Simulation summary

Formula & System & Theory & Remark & Outward kinetic energy left to the SiCl once it has escaped (estimated after a recoil of 9.406 eV) [eV] \\
\hline
initially bare Si(100), with buckled dimers (p(2×2)), then modified (added Cl: 5.1 per nm²) & recoil ejection of SiCl from the surface, kick along the outward normal to the group SiCl as a whole, which has 3 Si-Si bonds to the surface and whose Si lies 1.94 Å below the highest atom, 1.18 nm² cell at 0 K & r²SCAN molecular dynamics & not checked against measurements & 0.42 \\